Calculations on a (010) thin film of titanium vanadium oxide (TiVO₄) (~8 Å thick ({100} of the parent tetragonal lattice), outermost O replaced by S) with hybrid DFT (HSE06) yield a largest spin moment on one atom of 0.839 μB.

With DFT (r2SCAN), we obtain for intermetallic Ag₃Al (C2/c, No. 15) a density of states within about 0.2 eV of the Fermi level of 0.252 states/eV per atom.

Calculations on Zn-site Ag (Ag_Zn) in intermetallic SrPtCuZn (R3m, No. 160) (1-in-8 replacement) with DFT (r2SCAN) (remark: doubtful) yield a substitution energy of 0.91 eV.

Calculations on the ReB2-type RuB₂ (101̄0) surface (P6₃/mmc, No. 194) (5.0 Å thick film) with PBEsol+DMFT yield a largest lasting moment of a d shell in the paramagnet of 0.138 μB, a largest instantaneous moment of a d shell of 1.521 μB and a mass enhancement of the quasiparticles of 1.157.

With DFT (PBEsol), we obtain for the neutral C interstitial (Cᵢ) in intermetallic MnPdNi₂ (P4/mmm, No. 123) (32-atom supercell) a density of states within about 0.4 eV of the Fermi level of 0.988 states/eV per atom, a spin polarisation near the Fermi level of 10.31 %, a net spin moment of the cell of 36.3 μB and a largest spin moment on one atom of 3.428 μB.

Calculations on a neutral vacancy on the Mg sublattice (V_Mg) (site 2 of 3) in intermetallic Mg₅Pd (P4/mmm, No. 123) (24-site supercell, μ_Pd at the Pd-rich limit) with DFT (PBEsol) yield a defect formation energy of 1.38 eV.

With r²SCAN+SOC, we obtain for the BeTl₂SiTe₄ (100) surface (I4̄2m, No. 121) (8.3 Å thick film) (remark: doubtful: it includes the strain energy of another functional's geometry) a surface energy of 0.18 J/m2.

Calculations on Mg-site Bi (Bi_Mg) in ilmenite-type MgTiO₃ (1-in-8 replacement) with WC yield a net spin moment of the cell of 1 μB and a largest spin moment on one atom of 0.397 μB.

With vdW-DF-cx, we obtain for CuAgBiO4 (P-1) a density of states within about 0.4 eV of the Fermi level of 0.474 states/eV per atom and a largest spin moment on one atom of 0.001 μB.

With DFT (r2SCAN), we obtain for a neutral vacancy on the N sublattice (V_N) (site 1 of 3) in Hf₅ZrC₃N₃ (P3m1, No. 156) (vs. pure elements, 36 atoms/cell) (remark: doubtful) a defect formation energy of 3.48 eV.

With r²SCAN+rVV10, we obtain for the (101̄0) surface of iron aluminum silicide (Fe₃Al₂Si) (P6₃/mmc, No. 194) (4.1 Å thick film) a calculated band gap of 0.00 eV.

Calculations on the (112̄0) surface of lutetium lanthanum oxide (LuLaO₂) (R3̄m, No. 166) (8.4 Å thick film) with SG4 yield a work function of 2.85 eV.

With hybrid DFT (HSE06), we obtain for the intermetallic Pt₄CuSn (010) surface (C2/m, No. 12) (9.4 Å thick film) a work function of 5.27 eV.

With optB86b-vdW, we obtain for the intermetallic Ti₂Al₃ (100) surface (I4/mmm, No. 139) (8.3 Å thick film) (remark: doubtful: it includes the strain energy of another functional's geometry) a surface energy of 1.70 J/m2.

Calculations on Hf substituting for Ca in CaY2InN (P4/mmm) (25% Hf) with DFT (r2SCAN) yield a lattice constant a of 4.807 Å, a lattice constant c of 4.765 Å, a mean distance from the doped site to its 2 nearest neighbours of 2.189 Å and a change in volume per atom of -2.492 %.

Calculations on Ga-site Ag (Ag_Ga) in cubic GaSb (3.7% Ag substitution) with DFT (r2SCAN) yield a lattice constant a of 6.135 Å, a mean distance from the doped site to its 4 nearest neighbours of 2.678 Å and a change in volume per atom of 0.143 %.

Calculations on iron aluminum boride (Fe₄Al₃B₂) (P4/mmm, No. 123) with r²SCAN+rVV10 yield a density of states within about 0.4 eV of the Fermi level of 0.416 states/eV per atom.

With hybrid DFT (HSE06), we obtain for the (100) surface of Al5P2Sb3 (I-4m2) (4.2 Å film) a calculated band gap of 1.84 eV.

Calculations on the MgGeN₂ (110) surface (I4̄2d, No. 122) (5.0 Å thick film) with DFT (LDA) yield a surface energy of 2.14 J/m2.

Calculations on the (11-20) surface of LaAu4AgGa2 (R-3m) (8.9 Å film) with PET-OMAD-S (machine-learned potential) yield a surface energy of 0.85 J/m2.

With hybrid DFT (HSE06), we obtain for Ba3Pd3Cu (C2/m) a density of states within about 0.4 eV of the Fermi level of 0.301 states/eV per atom.

With DFT (PBEsol), we obtain for CuMn5S8 (F-43m) a lattice constant a of 9.540 Å.

Calculations on Sn3Cu2Ag (R-3c) with r²SCAN+SOC yield an energy of formation of 0.07 eV/atom.

Calculations on the (001) surface of calcium zinc phosphide (CaZnP) (C2/m, No. 12) (12.5 Å thick film) with DFT (PBEsol) yield a surface energy of 0.54 J/m2.